Computed values

With HISS, we obtain for Ti6PtSn (Pm-3) a density of states N(E) averaged over approximately EF ± 0.4 eV of 0.461 states/eV per atom.
Calculations on Ru3CoAl4 (P4/mmm) with MS0 yield a density of states N(E) averaged over approximately EF ± 0.4 eV of 0.623 states/eV per atom.
With HISS, we obtain for Zr3Co4Ge4 (Immm) a density of states N(E) averaged over approximately EF ± 0.4 eV of 0.324 states/eV per atom.
Calculations on V7Pt (I4/mmm) with HISS yield a density of states N(E) averaged over approximately EF ± 0.4 eV of 0.552 states/eV per atom.
Calculations on TiAl2 (I41/amd) with BEEF-vdW yield a density of states N(E) averaged over approximately EF ± 0.4 eV of 0.462 states/eV per atom.
With HSE03, we obtain for a neutral Sn vacancy in AgSn2 (I4/mmm) (27-atom cell) a density of states N(E) averaged over approximately EF ± 0.4 eV of 0.371 states/eV per atom.
With MS1, we obtain for a neutral Sn vacancy (site 1 of 6) in Sn3Si2 (Cm) (30-atom cell) a density of states N(E) averaged over approximately EF ± 0.4 eV of 0.226 states/eV per atom.
With WC, we obtain for a Ti dopant on an In site (site 1 of 2) in super-Cmcm InSb (1 in every 12 substituted) a density of states N(E) averaged over approximately EF ± 0.4 eV of 0.460 states/eV per atom.
With SOGGA11, we obtain for Sc3Ti5N8 (R-3m) a density of states N(E) averaged over approximately EF ± 0.4 eV of 0.357 states/eV per atom.
With r2SCAN+D3(BJ), we obtain for Pt2Sn3 (P63/mmc) a density of states N(E) averaged over approximately EF ± 0.4 eV of 0.301 states/eV per atom.
With HSE, we obtain for an In dopant on a Ge site in C38-type MnAlGe (1 in every 8 substituted) a density of states N(E) averaged over approximately EF ± 0.4 eV of 0.281 states/eV per atom, a degree of spin polarisation around EF of -14.68 %, a cell spin magnetic moment of 28.82 μ_B and a max. atomic spin moment ms of 3.904 μ_B.
With GGA-PBEsol, we obtain for a Cr dopant on a Fe site (site 1 of 3) in Fe6Pt3PdNi2 (P4/mmm) (16.7% Cr-doped) a density of states N(E) averaged over approximately EF ± 0.4 eV of 0.900 states/eV per atom, a degree of spin polarisation around EF of -28.36 %, a cell spin magnetic moment of 16.38 μ_B and a max. atomic spin moment ms of 2.866 μ_B.
With HSE12, we obtain for a Se dopant on a B site in Pt3B (P6322) (1 in every 6 substituted) a density of states N(E) averaged over approximately EF ± 0.4 eV of 0.295 states/eV per atom.
With optB86b-vdW, we obtain for Sn2CdSeTe2 (C2) a density of states N(E) averaged over approximately EF ± 0.4 eV of 0.237 states/eV per atom.
With mBEEF, we obtain for a Re dopant on a Mo site in VMoSb4 (Cm) (1 in every 6 substituted) a density of states N(E) averaged over approximately EF ± 0.4 eV of 0.513 states/eV per atom.
Calculations on PtPd12Bi3 (P4/mmm) with MS0 yield a density of states N(E) averaged over approximately EF ± 0.4 eV of 0.779 states/eV per atom.